{"compound": "amorphous gallium-zinc oxide (1:5 Ga:Zn)", "system": "Zn atom (bonded to 4 O; 3.95 Å from the defect) at interstitial H (charge +1; as a hydroxyl; nearest metals Zn at 2.4 Å, Ga at 2.5 Å, Zn at 2.6 Å, Zn at 2.6 Å and Zn at 2.8 Å)", "method": "r2SCAN", "remark": "such values missed their lab check; a learned potential made the glass; includes a lasting rearrangement of the glass", "zinc-67 quadrupolar coupling C_Q [MHz]": 28.9, "EFG tensor asymmetry": 0.40}
{"compound": "HZO", "space_group": "Pc", "system": "pair made of an Y substitutional on Zr and a F substitutional on O, polar orthorhombic phase, Hf and Zr in alternate (001) planes, charge +1, spin 1/2, on the O site with 1 Hf and 2 Zr at a mean 2.11 Å, about C1 symmetry, nucleus: Hf with 7 O at 2.04 to 2.22 Å, 2.17 Å from the atom with the most spin", "method": "HSE06", "remark": "a lower, rearranged state exists", "Voronoi spin population of the atom [electrons]": -0.018, "s-orbital spin population in the atom's PAW sphere [electrons]": -0.001, "integrated p spin density inside the atomic PAW sphere [electrons]": -0.001, "atomic d spin population ρd (PAW sphere) [electrons]": -0.018}
{"compound": "vitreous HfAl2O5", "system": "one triplet O2 molecule, at one cell's bottleneck, in a ring of 3 Al, 2 Hf and 5 O atoms, centred 1.55 Å from the nearest atom of the undisturbed glass, closest contact O to Al 2.09 Å, at the transition state", "method": "r2SCAN+rVV10", "remark": "a learned potential made the glass; bonds of the glass change; the search can miss sites where the gas takes an electron or reacts; for the intact gas, which may also react with the glass; the gas is partly an ion, which semilocal DFT favours; the barrier is only a lower bound for its path; a lower path may be missing", "molecular Bader charge [e]": -0.40, "molecular spin moment ratio μ_mol/μ_free": 0.81, "bond length of the molecule [Å]": 1.269, "Δr_max of the host atoms [Å]": 0.79, "host strain energy [eV]": 1.63}
{"compound": "V_O–NH complex near the o-Hf0.5Zr0.5O2(100)/a-Al2O3 interface", "system": "at a depth of 0.0 Å in amorphous Al2O3 from interface 1", "method": "r2SCAN", "remark": "one site in one model; not checked against measurements", "binding energy of NH at the defect relative to a free NH radical (positive if bound), same charge 0 before and after [eV]": 6.71, "binding energy (positive if bound) relative to a free NH radical (Fermi level at the CBM of orthorhombic Hf0.5Zr0.5O2) [eV]": 6.71}
{"compound": "a-InGaZnO4 (cooling rate 3 K/ps)", "system": "Ga atom (bonded to 4 O; to 5 O without the defect; 2.75 Å from the defect) at an O vacancy with one H 3.7 Å away (charge -1; as H on metal; the missing O was bonded to 1 In, 1 Ga and 2 Zn; the metals nearest to the vacant site are Ga at 1.2 Å, Ga at 1.7 Å, Ga at 2.8 Å, Zn at 3.0 Å and In at 3.3 Å)", "method": "LAK on r2SCAN geometries", "remark": "such values missed their lab check; a learned potential made the glass; it may ionize in a larger cell; metals trap two of the electrons, and in HSE06 such forms are almost never as stable as charge +1", "⁷¹Ga quadrupole coupling constant (C_Q) [MHz]": 14.2}
{"compound": "the reaction BHOC(CF3)(CHC(CF3)(O))* → hfac* + BH* on Rh(100)", "system": "hfac: hexafluoroacetylacetonate", "method": "optB88-vdW//rev-vdW-DF2", "remark": "not checked against measurements", "energy change of the surface reaction, each species adsorbed on its own [eV]": -0.27}
{"compound": "interstitial O near the interface of HfO2 on Si(001)", "system": "0.9 Å into the Si from interface 2, the lower (001) face of Si against HfO2, bonded to 2 Si at charge 0, bonded to 2 Si at charge -2", "method": "TASK", "remark": "one site in one model; its rebonding leaves an atom further out short of a bond; the defect moves or rebonds away from this site; the same calculation in HSE06 missed its lab check", "U_eff (q = -1) [eV]": -4.16}
{"compound": "S substituting for Cu at the (112)[1-10] symmetric tilt grain boundary in θ-CuAl2", "system": "1.21 solute atoms per nm²", "method": "r2SCAN", "remark": "not checked against measurements; may include another fault beside the boundary; a lower structure may exist", "segregation energy at the most favorable site relative to the corresponding bulk CuAl2 site, negative if segregating [eV]": -0.99}